Calculated properties

r2SCAN run on CoB (cobalt monoboride) [Cmcm, orthorhombic], (111) surface finished: work function φ = 5.26 eV
r2SCAN run on Zr8O2N3 [C2/m], (221) surface finished: work function φ = 3.63 eV
r2SCAN+rVV10 run on In1 La4 Rb1 Te4(010) surface [C2/m, monoclinic] finished: work function φ = 3.19 eV
r2SCAN+rVV10 run on Ag1 K2(101̄3) surface [P6₃/mmc, hexagonal] finished: work function φ = 2.35 eV
r2SCAN run on Ni2Ga3 [P-3m1], (01-11) surface, no spin finished: work function φ = 4.50 eV
PBEsol run on As3 O1 Zr5(101̄1) surface [P6₃/mcm, hexagonal] finished: work function φ = 3.55 eV
r2SCAN run on Ca5 Sb3(0001) surface [P6₃/mcm, hexagonal] finished: work function φ = 2.23 eV
r2SCAN+rVV10 run on Er6 Pd2 Si1(101̄0) surface [P6̄2m, hexagonal] finished: work function φ = 3.26 eV
r2SCAN run on Co3 Fe1 Mn4(015) surface [Immm, orthorhombic] finished: work function φ = 3.82 eV
r2SCAN run on In3Zr6N4 [P63/mmc], (0001) surface finished: work function φ = 4.03 eV
r2SCAN run on Heusler Fe₂MnSi(331) surface finished: work function φ = 4.24 eV
r2SCAN+rVV10 run on Ir1 La1(111) surface [Cmcm, orthorhombic] finished: work function φ = 3.52 eV
r2SCAN run on CaScIr [P4/nmm], (001) surface finished: work function φ = 2.88 eV
r2SCAN+D4 run on C6 Ga1 La1(0001) surface [P6/mmm, hexagonal] finished: work function φ = 3.60 eV
r2SCAN+rVV10 run on Ca2ThF6 [P63/mmc], (21-30) surface finished: work function φ = 2.19 eV
r2SCAN+rVV10 run on Bi3 Sr4(100) surface [I4̄3d, cubic] finished: work function φ = 2.80 eV
r2SCAN run on Hf1 Mo2 O6(100) surface [P2₁/c, monoclinic] finished: work function φ = 3.39 eV
PBEsol run on Be1 Ni2 V1(202̄1) surface [P6₃/mmc, hexagonal], spin polarisation off finished: work function φ = 4.57 eV
r2SCAN run on Mg1 N1 Ni1(001) surface [P4₂/mmc, tetragonal] finished: work function φ = 4.68 eV
r2SCAN run on Ge8 Mn11(001) surface [Pnma, orthorhombic] finished: work function φ = 4.23 eV
r2SCAN run on La1 N2 Zr1(101̄4) surface [R3̄m, rhombohedral] finished: work function φ = 1.67 eV
r2SCAN run on β-zirconium monosilicide(010) surface [Cmcm, orthorhombic] finished: work function φ = 3.14 eV
r2SCAN run on Ni1 Rh2 Ti1(010) surface [Cmcm, orthorhombic] finished: work function φ = 4.40 eV
r2SCAN run on Al2 Cu2 Ge1(101̄0) surface [P3̄m1, trigonal] finished: work function φ = 4.51 eV
r2SCAN run on Au2 Ca3 Ni3(011̄2) surface [R3̄m, rhombohedral], spin polarisation off finished: work function φ = 2.71 eV
r2SCAN run on Ti2Ir3Al [P-3m1], (01-12) surface finished: work function φ = 4.66 eV
r2SCAN run on Ni2 Tb2 Zn1(013) surface [Immm, orthorhombic], spin polarisation off finished: work function φ = 3.20 eV
r2SCAN run on Gd1 Sn3(331) surface [Pm3̄m, cubic] finished: work function φ = 3.85 eV
PBEsol run on RuSi (ruthenium monosilicide) [Pnma, orthorhombic], (010) surface finished: work function φ = 4.64 eV
r2SCAN run on Al24 Pt9 Y4(201̄) surface [C2/m, monoclinic] finished: work function φ = 3.71 eV
r2SCAN+rVV10 run on B1 S1 Zr1(010) surface [Cmcm, orthorhombic] finished: work function φ = 3.91 eV
r2SCAN run on Cu2 Ge1 Si1 Ti2(112) surface [P4/nmm, tetragonal] finished: work function φ = 4.70 eV